Computed values

| formula | symmetry | system | theory | remark | result |
|---|---|---|---|---|---|
| RhPtZnCd | Pmmm | keeping the RhPtZnIn lattice | MS0 | - | calculated energy gap 0.0 eV |
| RuIr$_{2}$Cu | P4/mmm | - | r2SCAN | - | a-axis length 2.706 Å; unit-cell parameter c 7.334 Å; mass density 16.98 g/cm³; average nearest-neighbor distance 2.647 Å |
| Al2B5N6P | R3m | -1.5% biaxial strain in the (0001) plane | r2SCAN | - | density of states within about 0.4 eV of the Fermi energy 0.040 states/eV per atom; elastic strain energy 7.042 meV per atom; mean in-plane stress (negative in compression) -9.289 GPa |
| aluminum niobate | Cmmm | - | r2SCAN | - | calculated energy gap 1.9 eV |
| ordered InP$_{0.25}$Sb$_{0.75}$ | R3m | - | HSE06 | - | mean atomic volume 33 Å^3/atom |
| Sn$_{2}$GeSe$_{3}$ | P3m1 | - | PBEsol | doubtful | elastic-constant Debye temperature T$_{D}$ 162.3 K |
| Cs$_{2}$ZnF$_{4}$ | I4/mmm | - | PET-MAD-S 1.6 (machine-learned potential) | - | elastic stiffness coefficient c$_{44}$ 9.53 GPa; Poisson's ratio (Hill) 0.309; v$_{L}$ (polycrystal) 3.342 km s⁻¹; polycrystalline transverse sound velocity 1.756 km s⁻¹; elastic-constant Debye temperature T$_{D}$ 219.8 K |
| ordered Mg$_{0.5}$Cd$_{0.5}$S | P-4m2 | (001) plane strained biaxially by -2.4% | PET-OMat-S+D3(BJ) (machine-learned potential) | - | mean atomic volume 23 Å^3/atom |
| AgIr$_{7}$ | P4/mmm | (110) plane strained biaxially by -0.5% | HSE12s+SOC | - | calculated energy gap 0.0 eV |
| GaAl$_{3}$B$_{2}$P$_{6}$ | P3m1 | keeping the GaAl$_{3}$B$_{2}$As$_{6}$ lattice | HSE06 | - | calculated minimum direct energy gap 1.477 eV |
| AgInGeTe$_{2}$S$_{2}$ | C2 | - | HSE06 | - | calculated energy gap 1.6 eV |
| MnNi$_{5}$Sn$_{2}$N$_{2}$ | I4/mmm | - | PBEsol | doubtful: the cell and its end members may not have kept one structure | mixing enthalpy with respect to Pm-3m Mn$_{3}$SnN and Pm-3m Ni$_{3}$SnN -18.16 meV per atom |
| HfPd$_{2}$P$_{2}$ | P-3m1 | - | SevenNet-0 (machine-learned potential) | - | Voigt–Reuss–Hill shear modulus 27.13 GPa; VRH-averaged elastic modulus E 76.80 GPa; elastic stiffness coefficient c$_{11}$ 196.4 GPa; elastic stiffness coefficient c$_{12}$ 142.7 GPa; elastic stiffness coefficient c$_{13}$ 136.2 GPa; elastic stiffness coefficient c$_{33}$ 157.8 GPa |
| rock-salt TaC | Fm-3m | +1.6% biaxial strain in the (110) plane | rev-vdW-DF2 | doubtful | elastic strain energy 11.12 meV per atom |
| ordered Rb$_{0.75}$K$_{0.25}$I | Cmmm | - | PET-MAD-S 1.6 (machine-learned potential) | - | formation energy from the elements -1.9 eV per atom |
| Ca4OS3 | Pmn21 | +2.4% shear strain between [100] and [010] | PBEsol | - | lowest ω$_{opt}$(Γ) (< 0 if imaginary) 41.68 1/cm |